{"formula": "low-density amorphous InGaZnO4 (5.53 g/cm³)", "case": "In atom (bonded to 5 O; to 6 O without the defect; 2.58 Å from the defect) at interstitial H (charge -1; as a hydroxyl; nearest metals Zn at 2.3 Å, In at 2.6 Å, Zn at 2.9 Å, In at 2.9 Å and Ga at 2.9 Å)", "xc": "HSE06 on r²SCAN geometries", "remark": "such values missed their lab check, which had only other elements; a learned potential made the glass; metals trap two of the electrons, and in HSE06 such forms are almost never as stable as charge +1", "¹¹⁵In nuclear quadrupole coupling constant (C_Q) [MHz]": 146}
{"formula": "gas-phase reaction SiMe3(nBu) → SiHMe3 + C4H8", "case": "C4H8: 1-butene", "xc": "transition-state theory on ωB97M(2)//PBE0-D3(BJ)", "remark": "not checked against measurements", "log10 k∞ (s⁻¹) at 200 °C": -27.0, "log10 k∞ (s⁻¹) at 300 °C": -19.9, "log10 k∞ (s⁻¹) at 400 °C": -14.9}
{"formula": "hydroxylated m-HfO2(-111), OH_t = 2.3 nm⁻² and OH_br = 2.3 nm⁻² (t = terminal, br = bridging)", "case": "reaction O-H* + Ru(EtCp)2 → O-Ru(EtCp)* + EtCpH (first ligand exchange), periodic surface cell, 1.31 nm²", "xc": "transition-state theory on ωB97M-V//r²SCAN+rVV10", "remark": "r2SCAN+rVV10 missed its lab check on barriers; the products lie above the transition state; the reference surface relaxed to a lower form", "log10[k(100 °C)/s⁻¹], starting from the adsorbed state": -17.0, "log10[k(200 °C)/s⁻¹], starting from the adsorbed state": -10.7, "log10[k(300 °C)/s⁻¹], starting from the adsorbed state": -6.6, "log10[k(400 °C)/s⁻¹], starting from the adsorbed state": -3.7}
{"formula": "bare W(110) slab", "case": "reaction Hf(NMe2)4 → C8H23HfN4* + H* (by C-H scission; Hf(NMe2)4 = tetrakis(dimethylamido)hafnium) at a full inhibitor layer of benzotriazole (bound by benzotriazole → C6H5N3*; 2.0 per nm²), simulation cell cross-section 1.48 nm²", "xc": "optB88-vdW//r²SCAN+rVV10", "remark": "not checked against measurements", "apparent activation energy relative to the separated reactants [eV]": -0.33, "Ea from the adsorbed state [eV]": 0.92, "transition-state destabilization by the inhibitor (positive if raised), inhibited minus uninhibited surface at their respective best sites [eV]": 2.60, "energy of the adsorbed products relative to the separated reactants [eV]": -0.71}